Q: What does DFT (PBEsol) give for the La1 O4 Ta1(001) surface in I41/a (8.6 Å film)?
A: The surface energy σ is 0.76 J/m².

Q: What does hybrid DFT (HSE06) give for the Al1 As5 B1 Ga3(100) surface in Imm2 (7.7 Å film) (remark: doubtful: it includes the strain energy of another functional's geometry)?
A: The surface energy σ is 0.67 J/m².

Q: What does MACE-MPA-0 (machine-learned potential) give for the Co5 Ga6(001) surface in Immm (6.0 Å film)?
A: The surface energy σ is 1.42 J/m².

Task: estimate the hybrid DFT (HSE06) result for the (100) surface of HfVO4 in Pmmm (7.7 Å film) (remark: doubtful: it includes the strain energy of another functional's geometry).
Answer: surface energy σ 1.66 J/m²

Task: estimate the DFT (r2SCAN) result for the Au1 Cu2 Zn1(110) surface in Pmmm (4.4 Å film).
Answer: surface energy σ 1.09 J/m²

Q: What does hybrid DFT (HSE06) give for the Co1 Ir1(11-20) surface in P-6m2 (4.0 Å film) (remark: doubtful: it includes the strain energy of another functional's geometry)?
A: The surface energy σ is 2.29 J/m².

Q: What does MACE-MPA-0+D3(BJ) (machine-learned potential) give for the As2 B1 In3 Sb2(010) surface in Cm (10.5 Å film)?
A: The surface energy σ is 0.57 J/m².

Q: What does DFT (PBEsol) give for the Cr3 V1(001) surface in Cmcm (8.1 Å film)?
A: The surface energy σ is 3.46 J/m².

Q: What does r2SCAN+D3(BJ) give for the Cu1 Ga6 Pd5(010) surface in Cmmm (6.5 Å film)?
A: The surface energy σ is 1.23 J/m².

Q: What does DFT (r2SCAN) give for the Ba1 Sr1(311) surface in Fd-3m (11.5 Å film)?
A: The surface energy σ is 0.40 J/m².

Task: estimate the EAM (force field) result for the Au4 Ti1(101) surface in I4/m (13.5 Å film).
Answer: surface energy σ 1.17 J/m²

Task: estimate the DFT-LDA result for the Hf2 Ir2 La1(100) surface in I4/mmm (8.9 Å film) (remark: doubtful: it includes the strain energy of another functional's geometry).
Answer: surface energy σ 1.85 J/m²

Task: estimate the PET-OMat-S (machine-learned potential) result for the La1 Pd1 Sn1(10-10) surface in P-62m (13.1 Å film).
Answer: surface energy σ 0.90 J/m²

Q: What does DFT (r2SCAN) give for the (100) surface of Fe2TlS2 in I4/mmm (7.3 Å film)?
A: The surface energy σ is 0.85 J/m².

Q: What does PET-MAD-S 1.6 (machine-learned potential) give for the Au1 Hf4 N2 Zn1(11-20) surface in P-6m2 (8.0 Å film)?
A: The surface energy σ is 1.95 J/m².

Task: estimate the hybrid DFT (HSE06) result for the As1 Cu1 Hf1 Si1(100) surface in P4/nmm (7.2 Å film) (remark: doubtful: it includes the strain energy of another functional's geometry).
Answer: surface energy σ 1.83 J/m²

Q: What does vdW-DF give for the As2 Ba1 Ni1 Zn1(100) surface in I-4m2 (4.1 Å film) (remark: doubtful: it includes the strain energy of another functional's geometry)?
A: The surface energy σ is 0.67 J/m².

Q: What does DFT (PBEsol) give for the Cu1 Si1 Sr2(11-20) surface in R3m (6.2 Å film)?
A: The surface energy σ is 0.74 J/m².

Q: What does DFT (PBEsol) give for the Hf2 Ta3(001) surface in C2/m (14.5 Å film)?
A: The surface energy σ is 2.27 J/m².

Q: What does vdW-DF2 give for the Se1 Te4 Zn5(100) surface in I-4m2 (4.2 Å film) (remark: doubtful: it includes the strain energy of another functional's geometry)?
A: The surface energy σ is 0.22 J/m².

Task: estimate the HISS result for the Ag2 Au3 In1(100) surface in Pmmn (9.6 Å film) (remark: doubtful: it includes the strain energy of another functional's geometry).
Answer: surface energy σ 0.80 J/m²

Q: What does DFT-LDA give for the Pd4 Si2 Sr1(001) surface in P42/mnm (7.5 Å film) (remark: doubtful: it includes the strain energy of another functional's geometry)?
A: The surface energy σ is 1.72 J/m².

Q: What does DFT (r2SCAN) give for the Co4 Pd1 Sc5(101) surface in P4/mmm (9.1 Å film)?
A: The surface energy σ is 2.19 J/m².

Task: estimate the DFT (r2SCAN) result for the Mg1 Rh4 Zn3(11-20) surface in R-3m (10.6 Å film).
Answer: surface energy σ 1.83 J/m²

Task: estimate the DFT (r2SCAN) result for the (100) surface of Y4SiSe3 in I4/mmm (11.4 Å film).
Answer: surface energy σ 0.66 J/m²

Q: What does r2SCAN+SOC give for the Cu1 In1 Pd2(100) surface in I4/mmm (10.1 Å film)?
A: The surface energy σ is 1.44 J/m².

Task: estimate the DFT (PBEsol) result for the In5 Ni1 Y3(10-10) surface in P-62m (6.4 Å film).
Answer: surface energy σ 1.10 J/m²

Q: What does DFT (r2SCAN) give for the Al1 Mg3 Zn1(110) surface in C2/m (12.5 Å film)?
A: The surface energy σ is 0.77 J/m².

Q: What does SevenNet-l3i5 (machine-learned potential) give for the Sn2 Ta1 Ti3(10-10) surface in P-3m1 (12.1 Å film)?
A: The surface energy σ is 1.33 J/m².

Task: estimate the hybrid DFT (HSE06) result for the Al2 O6 W1(11-20) surface in P-31m (7.2 Å film) (remark: doubtful: the cell's symmetry or starting geometry may have kept it from a lower structure).
Answer: surface energy σ 1.37 J/m²

Task: estimate the DFT (r2SCAN) result for the Nb1 Ru4 Y3(110) surface in P4/mmm (6.9 Å film).
Answer: surface energy σ 1.82 J/m²

Q: What does DFT-LDA give for the (100) surface of IrCu in C2/m (17.1 Å film) (remark: doubtful: it includes the strain energy of another functional's geometry)?
A: The surface energy σ is 2.64 J/m².